We ran r2SCAN on Ni on an Al site at the Σ9 (221)[1-10] symmetric tilt grain boundary of CsCl-structured NiAl (substituting on the most compressed Al site, one antisite atom per 0.74 nm²) (remark: not checked against measurements) and found that its energy of the segregated solute minus that of the solute on a substitutional site in bulk NiAl is 0.08 eV.
We ran r2SCAN on S replacing Al at the coincidence interface of NiAl(110) with O-terminated α-quartz SiO2(0001) (solute on an Al site 1.4 Å from the interface, one per 1.74 nm², 15:8 cell match, 30° rotation, SiO2 strain 2.9% and 0.8%) (remark: not checked against measurements; an idealized interface, with no sites tried inside the SiO2; the partner has distorted; a lower, rearranged form isn't counted) and found that its energy of the segregated solute minus that of the solute on a substitutional site in bulk NiAl is -2.27 eV.
We ran r2SCAN on Si substituting for Ni at the coincidence interface of NiAl(110) with bcc Ta(110) (area per solute 0.70 nm², surface cell ratio 2:3, relative rotation 0°, residual Ta strain 0.1% / 0.1%) (remark: not checked against measurements; an idealized interface, with no sites tried inside the Ta; a lower, rearranged form isn't counted; the solute relaxes over 1 Å off that site) and found that its minimum segregation energy over all sites, relative to a substitutional site in bulk NiAl (negative if bound) is -1.21 eV.
When P on the Ni site at the coincidence interface between NiAl(110) and Si-terminated 3C-SiC(111) (one solute per 1.16 nm² of interface, lattice-matched at 10:14 surface cells with a 10.9° twist, mismatch strain of 1.4% and -0.6% taken up by SiC) is calculated with r2SCAN (remark: not checked against measurements; an idealized interface, with no sites tried inside the SiC), the minimum segregation energy over all sites, relative to a substitutional site in bulk NiAl (negative if bound) is -1.48 eV.